r²SCAN run on tetragonal As2Ni2Y in I4/mmm finished: shear modulus = 53.5 GPa, Young's modulus = 141 GPa, Poisson ratio = 0.31, density = 7.45 g/cm³, hydrostatic bulk modulus = 126 GPa, universal anisotropy index = 0.41
r²SCAN run on orthorhombic PdPt3V2 in Pmm2 finished: shear modulus = 107 GPa, Young's modulus = 276 GPa, Poisson ratio = 0.29, density = 15.1 g/cm³, hydrostatic bulk modulus = 223 GPa, universal anisotropy index = 0.89
r²SCAN run on cubic CuEu in Pm-3m finished: shear modulus = 20.6 GPa, Young's modulus = 53.0 GPa, Poisson ratio = 0.29, density = 7.64 g/cm³, hydrostatic bulk modulus = 41.7 GPa, universal anisotropy index = 0.15
r²SCAN run on monoclinic Ag4Mg in C2/m finished: shear modulus = 28.0 GPa, Young's modulus = 75.9 GPa, Poisson ratio = 0.36, density = 8.64 g/cm³, hydrostatic bulk modulus = 88.8 GPa, universal anisotropy index = 2.6
r²SCAN run on Ca3Pt6Si2 in Im-3m finished: shear modulus = 63.6 GPa, Young's modulus = 165 GPa, Poisson ratio = 0.29, density = 10.8 g/cm³, hydrostatic bulk modulus = 133 GPa, universal anisotropy index = 0.19
r²SCAN run on monoclinic CuMgO2 in P21/m finished: shear modulus = 76.9 GPa, Young's modulus = 190 GPa, Poisson ratio = 0.24, density = 5.03 g/cm³, hydrostatic bulk modulus = 86.0 GPa, universal anisotropy index = 2.7
r²SCAN run on tetragonal ordered W0.75Mo0.25 in I4/mmm finished: shear modulus = 151 GPa, Young's modulus = 389 GPa, Poisson ratio = 0.29, density = 17 g/cm³, hydrostatic bulk modulus = 308 GPa, universal anisotropy index = 0.07
r²SCAN run on TaNb2Mo in P4/mmm finished: shear modulus = 46.3 GPa, Young's modulus = 129 GPa, Poisson ratio = 0.39, density = 11.1 g/cm³, hydrostatic bulk modulus = 204 GPa, universal anisotropy index = 0.92
r²SCAN run on hexagonal ordered Hf0.5Zr0.5Pt2Al in P-6m2 finished: shear modulus = 75.9 GPa, Young's modulus = 202 GPa, Poisson ratio = 0.33, density = 13.4 g/cm³, hydrostatic bulk modulus = 196 GPa, universal anisotropy index = 0.13
r2SCAN+rVV10 run on BaPdS2 in Cmcm finished: shear modulus = 22.2 GPa, Young's modulus = 57.9 GPa, Poisson ratio = 0.30, density = 5.05 g/cm³, hydrostatic bulk modulus = 48.6 GPa, universal anisotropy index = 0.90
r²SCAN run on orthorhombic AgLa2N in Cmcm finished: shear modulus = 30.9 GPa, Young's modulus = 81.1 GPa, Poisson ratio = 0.31, density = 7.28 g/cm³, hydrostatic bulk modulus = 71.9 GPa, universal anisotropy index = 0.17
r²SCAN run on monoclinic Ag2La2Mg3 in C2/m finished: shear modulus = 20.1 GPa, Young's modulus = 52.8 GPa, Poisson ratio = 0.32, density = 5.22 g/cm³, hydrostatic bulk modulus = 47.9 GPa, universal anisotropy index = 0.53